With optB88-vdW//r2SCAN+rVV10, we obtain for the reaction C4H11OSi* + H2 → SiMe3(OMe) + H* at a full inhibitor layer of methoxytrimethylsilane (bound by SiMe3(OMe) → SiC4H11O* + ½ H2; 2.6 per nm²) on clean (110) facet of Mo (1.54 nm² supercell) (remark: r2SCAN+rVV10 missed its lab check on layers' densities and losses) a reaction energy with the products still adsorbed, referenced to the separated reactants of -0.42 eV, a reaction energy including product desorption, relative to the separated reactants of 0.53 eV and an energy required to desorb the gaseous product of 0.94 eV.
With rev-vdW-DF2, we obtain for the reaction Ru(C6H6)(tmm)* → Ru(C6H6)* + tmm* on Ru(0001) (tmm: trimethylenemethane) (remark: this method puts whole depositions too far uphill) a ΔE_rxn (species adsorbed separately) of -2.74 eV.
With optB88-vdW//r2SCAN+rVV10, we obtain for the reaction Si3H8 → SiH(SiH3)2* + H* on OH-terminated amorphous Al2O3 (7.2 OH nm⁻²) (1.11 nm² supercell) (remark: not checked against measurements; a product has no bond to the surface, and might desorb; one patch of a glass that a learned potential made; the slab has a lower form) an energy of the adsorbed products relative to the separated reactants, with surface annealing of -0.35 eV.
With rev-vdW-DF2, we obtain for the reaction cyclo[C(CH2CH3)CH2CH2CH2CH]* → cyclo[C(CH2CH3)CH2CH2CHCH]* + H* on Ni(111) (remark: not checked against measurements) a ΔE_rxn (species adsorbed separately) of -0.29 eV.
Calculations on the reaction SiClI* → SiI* + Cl* on Si-terminated NbSi2(10-12) with optB88-vdW//rev-vdW-DF2 (remark: not checked against measurements; a pose with a barely broken bond is lower) yield a ΔE_rxn (species adsorbed separately) of -0.80 eV.
With rev-vdW-DF2, we obtain for RhO(chd)* → RhO* + chd* on the Rh(211) surface (chd: 1,3-cyclohexadiene) (remark: this method puts whole depositions too far uphill) a ΔE_rxn (species adsorbed separately) of -0.60 eV.
With RPBE//rev-vdW-DF2, we obtain for the reaction Ta(HN(CH3)2)(N(CH3)2)4N* → Ta(N(CH3)2)4N* + HN(CH3)2* on N-terminated ε-TaN(10-11) (remark: this method puts whole depositions too far uphill) a ΔE_rxn (species adsorbed separately) of -2.53 eV.
With rev-vdW-DF2//r2SCAN+rVV10, we obtain for the reaction HfCl4 → HfCl3* + Cl* at a full inhibitor layer of benzenethiol (bound by PhSH + OH* → C6H5S* + H2O; 4.2 per nm²), less one molecule per cell, on OH-terminated amorphous HfO2 (6.7 OH nm⁻²) (1.19 nm² supercell) (remark: not checked against measurements; one patch of a glass that a learned potential made) a reaction energy with the products still adsorbed, referenced to the separated reactants of -0.25 eV.
Calculations on the decomposition of adsorbed CHNH to adsorbed CNH and adsorbed H on the silicon-terminated (10-11) face of hexagonal MoSi2 with RPBE//rev-vdW-DF2 (remark: not checked against measurements) yield a ΔE_rxn (species adsorbed separately) of 0.50 eV.
Calculations on the reaction Si2H6(g) → SiH3* + SiH3* (dissociative adsorption; the two halves go to facing atoms of two dimer rows) at whichever two nearby dimer atoms give the lowest path (bare Si and bare Si) on clean Si(001)-(2×1) under −3.0% biaxial strain (2.22 nm² surface cell) with rev-vdW-DF2//r2SCAN+rVV10 (remark: not checked against measurements; a state with two lone dangling bonds may have a lower, spin-polarized form) yield a reaction energy ΔE, separated reactants → product of -1.65 eV.
Calculations on the reaction N-H* + MoO2Cl2 → N-MoO2Cl* + HCl at a full inhibitor layer of butyltrihydroxysilane (bound by Si(nBu)(OH)3 + NH2* → SiC4H11O3* + NH3; 3.4 per nm²) on amorphous Si3N4 surface with 4.3 NH2 nm⁻² and 4.3 NH nm⁻² (1.16 nm² supercell) with r2SCAN+rVV10 (remark: not checked against measurements; its edge-sharing tetrahedra may be unusually reactive; one patch of a glass that a learned potential made; other bonds change too; the slab has a lower form) yield a reaction energy with the products still adsorbed, referenced to the separated reactants of 0.62 eV.
Calculations on the reaction O-H* + O-HfCl3* → (O)2HfCl2* + HCl (later ligand exchange; following O-H* + HfCl4 → O-HfCl3* + HCl; the grafted Hf is bonded to one O and one OH of the surface) on amorphous SiO2 with a surface OH concentration of 4.1 per nm² (1.45 nm² surface cell) with RPBE//r2SCAN+rVV10 (remark: not checked against measurements; one patch of a glass that a learned potential made) yield a ΔE to the non-interacting products (reaction energy) of 0.14 eV, an energy change of reaction up to the adsorbed products of 0.50 eV and an energy of desorption of the gaseous product of -0.36 eV.
Calculations on the etch step HBr(g) → Br (on 1 Ti) + H (on 1 Si and 1 Ti) (HBr breaking its H-Br bond) on bare C54-TiSi2(001) (1.57 nm² cell) with rev-vdW-DF2//r2SCAN+rVV10 (remark: not checked against measurements; the surface is metastable, as it has a lower form) yield a ΔE_rxn (separated reactants → product) of -2.10 eV.
With optB88-vdW//rev-vdW-DF2, we obtain for the reaction Ir(cyclo[CCHCHCHCH])(CO)2* → Ir(CO)2* + cyclo[CCHCHCHCH]* on Si-terminated IrSi(011) (axes b < a < c) (remark: this method puts whole depositions too far uphill) a ΔE_rxn (species adsorbed separately) of -0.27 eV.
Calculations on the reaction W((CH3)3CN)* → W(CH3C(CH2)(CH3)N)* + H* on W(110) with RPBE//rev-vdW-DF2 (remark: this method puts whole depositions too far uphill; a bond is so stretched that an adsorbate may be little more than its pieces; a ligand is bound by another atom than usual) yield a ΔE_rxn (species adsorbed separately) of -0.17 eV.
Calculations on the dissociation of adsorbed NHN into adsorbed N2 and H on Ir(111) with r2SCAN+rVV10//rev-vdW-DF2 (remark: not checked against measurements) yield a ΔE_rxn (species adsorbed separately) of -1.08 eV.